Within DFT (r2SCAN), the recoil ejection of F from the surface of Si(111), with one H on each top Si atom, then modified (added HF: 3.5 per nm²) (kick along the outward normal to the F atom, which has 1 F-Si bond to the surface and lies 0.28 Å below the highest atom, 1.15 nm² cell at 0 K) (remark: this method missed its lab check on differences between elements' cohesive energies) is found to have an unrelaxed removal energy of neutral F (all atoms fixed) of 6.76 eV.
Within HSE06 on r2SCAN geometries, a Zn atom (bonded to 4 O; 2.41 Å from the defect) at interstitial H (charge -1; as a hydroxyl; nearest metals Zn at 2.4 Å, In at 2.5 Å, Zn at 2.6 Å, In at 2.8 Å and In at 3.1 Å) in indium zinc oxide (amorphous, 2 In per 1 Zn) (remark: such values missed their lab check; a learned potential made the glass; metals trap two of the electrons, and in HSE06 such forms are almost never as stable as charge +1; includes a lasting rearrangement of the glass) is found to have a QCC C_Q for Zn-67 of 10.7 MHz.
the product complex of the gas-phase silylation Cu(hfac)(cod) + SiH4 → Cu(SiH3)(cod) + Hhfac (singlet; Hhfac: hexafluoroacetylacetone (enol), cod: 1,5-cyclooctadiene, hfac: hexafluoroacetylacetonate) was studied in ωB97X-D3(BJ), where its H–O distance (bond formed in the reaction) equals 0.99 Å and its Mayer bond order of the H–O bond formed in the reaction equals 0.89.
The band of the O-H stretch of weakly hydrogen-bonded OH bonded to Si (the higher in wavenumber of 2 such; 3 modes per cell) at the reacting site before the step Al-O-H* + HfCl4 → Al-O-HfCl3* + HCl (earlier: AlMe3 monomer binds at O-H and loses Me as CH4, then H2O replaces the grafted group's Me with OH, releasing CH4 (twice)) on OH-terminated α-cristobalite SiO2(101) with 4.9 single Si-OH groups per nm² (1.6 nm² cell) was studied in DFT-PBEsol (remark: not checked against measurements; rough, from few k-points), where its infrared intensity per cell, sum of the two in-plane polarizations equals 910 km/mol.
Within r2SCAN+rVV10 on rev-vdW-DF2 geometries, an ordered monolayer of the alcohol C10H5F17O (R-OH → RO* + H*, R = 1H,1H,2H,2H-perfluorodecyl, H* on a surface anion) on unfunctionalized GaN(10-10) (2.43 molecules per nm², 2 per cell) (remark: not checked against measurements) is found to have an energy of reaction per attached molecule starting from the unfunctionalised substrate and the gas (negative if downhill) of -3.47 eV.
A defect pair of an oxygen-for-phosphorus substitution and a silicon-for-indium substitution in zincblende indium(III) phosphide (charge +2, Cs symmetry, local vibrational mode: the 3rd highest of 7 found about its light atoms) was studied in DFT (r2SCAN) (remark: the defect has a further local mode, which wasn't calculated), where its harmonic wavenumber shift Δν on substituting ¹⁸O for ¹⁶O at the defect's oxygen site equals -2.7 cm^-1 and its isotopic shift Δν in the harmonic approximation (³⁰Si relative to ²⁸Si at the Si atom of the defect) equals -6.5 cm^-1.
Within ωB97M-V/SMD//B3LYP-D4, Si–Ge bond oxidation in Si(GeH3)(OH)F-GeH3 (SiGe model cluster) by aqueous HO2⁻ (3 further explicit waters, etchant at 1 mol/L, an alternative to the lowest path found, multistep oxidation) (remark: this method missed its lab check; rough, as a constrained structure stands in for a saddle; ωB97M-V's barriers for Ge and SiGe are far above those from measured etch rates) is found to have a ΔG‡(25 °C, largest rise from reactants or any earlier minimum) of 43.5 kJ/mol.
Within DFT (r2SCAN), an As DB with one Al, one Ga and one In back bond near the Al2O3/As-terminated In0.5Ga0.5As(001) interface (1.1 Å into the In0.5Ga0.5As from interface 1, the upper As-terminated (001) face of In0.5Ga0.5As against Al2O3, total charge 0, reaction: As-H + H′2 → As-H′ + HH′) (remark: one path at one site in one model; an end point may not be fully relaxed; more than one step, with one saddle converged; not checked against measurements) is found to have an energy barrier from the initial state to the transition state of 0.72 eV.
the aqueous oxidation of the Si-H bond of SiF3-H by peracetic acid with HF (3 further explicit waters, etchant at 1 mol/L, its parts already together, multistep oxidation) was studied in r2SCAN-D4/SMD//B3LYP-D4 (remark: this method missed its lab check), where its ΔG_PC relative to isolated reactants (T = 25 °C) equals -465.4 kJ/mol.
Ge on Al's site next to Hf on Al's site in wurtzite AlN (P63mc) (charge +1, spin 1/2, about C1 symmetry, nucleus: Hf with 4 N at 2.02 to 2.08 Å, part of the defect, 2.89 Å from the atom with the most spin) was studied in hybrid DFT (HSE06) (remark: this charge is never the stable one; the isotropic part lacks core polarization), where its ¹⁷⁷Hf HFC principal value A_ii (lowest in magnitude) equals 35.2 MHz, its ¹⁷⁷Hf A-tensor eigenvalue of intermediate magnitude equals 37.3 MHz and its principal component of A(¹⁷⁷Hf) with the largest absolute value equals 92.1 MHz.
Within HSE06 on r2SCAN geometries, an O atom (bonded to 1 In and 3 Zn; 3.55 Å from the defect) at interstitial H (charge -1; as H on metal; nearest metals Zn at 1.7 Å, Zn at 1.9 Å, Zn at 2.0 Å, Zn at 3.1 Å and Zn at 3.4 Å) in amorphous In-Ga-Zn oxide (In:Ga:Zn = 1:3:6) (remark: such values missed their lab check; a learned potential made the glass; usually not the lowest form at this charge; includes a lasting rearrangement of the glass) is found to have a ¹⁷O quadrupole coupling constant (C_Q) of 4.57 MHz.
the aqueous cleavage of the Ge-H bond of GeH2(SiH3)-H (a cluster model of SiGe) by F⁻ (3 further explicit waters, etchant at 1 mol/L, direct path with no adduct) was studied in ωB97M-V/SMD//B3LYP-D4 (remark: this method missed its lab check; ωB97M-V's barriers for Ge and SiGe are far above those from measured etch rates), where its per-bond log10 TST rate (rate in s⁻¹) for 1 M etchant at T = 25 °C equals -17.0 and its log10 of the dilute-limit bimolecular TST rate constant per bond in M⁻¹ s⁻¹ at 25 °C equals -17.0.
CCCH2O(a) → CH2CC(a) + O(a) on the Ir(100) facet was studied in harmonic transition-state theory on rev-vdW-DF2 (remark: this method missed its lab check on barriers), where its log10(k_1/s⁻¹), forward step, T = 200 °C equals 5.8, its log10(k_1/s⁻¹), forward step, T = 300 °C equals 7.2, its log10(k_1/s⁻¹), forward step, T = 400 °C equals 8.2 and its base-10 logarithm of the per-site reverse rate constant in s⁻¹ at 300 °C and unit coverages equals 2.2.
Within r2SCAN+rVV10, a wurtzite Al0.86Sc0.14N(0001) capacitor with Co(0001) electrodes under short-circuit boundary conditions (8 cation planes thick, ordered alloy with zigzag chains of the rarer cation, hcp Co strained to fit the film, abrupt single-domain model, planes counted from the interface that the polarization points away from) (remark: not checked against measurements; an electrode reconstructed) is found to have an out-of-plane polar cation–anion displacement δ_z in cation plane 1 of 0.55 Å, an out-of-plane polar cation–anion displacement δ_z in cation plane 2 of 0.55 Å, an out-of-plane polar cation–anion displacement δ_z in cation plane 3 of 0.56 Å, an out-of-plane polar cation–anion displacement δ_z in cation plane 4 of 0.56 Å, an out-of-plane polar cation–anion displacement δ_z in cation plane 5 of 0.56 Å and an out-of-plane polar cation–anion displacement δ_z in cation plane 6 of 0.56 Å.
Within hybrid DFT (HSE06), a defect pair of a calcium-for-yttrium substitution and a nitrogen-for-oxygen substitution in cubic yttria (charge +1, spin 1/2, on the Y site with 6 O at a mean 2.28 Å, about C1 symmetry, nucleus: Y with 6 O at 2.24 to 2.35 Å, 5.01 Å from the atom with the most spin) (remark: the isotropic part lacks core polarization) is found to have a ⁸⁹Y principal hyperfine coupling constant (smallest in magnitude) of -1.44 MHz, an intermediate-magnitude principal value of the ⁸⁹Y hyperfine tensor of -1.48 MHz and a largest-magnitude principal component of A(⁸⁹Y) of -1.99 MHz.
Within hybrid DFT (HSE06), Ti_W in freestanding 1L WS2 (2H phase, biaxial strain ε = +2%) (remark: may be a broken-symmetry spin state; such sites, shapes and spins missed their lab check) is found to have a M_tot (spin only, q = 0) of 0.0 μ_B.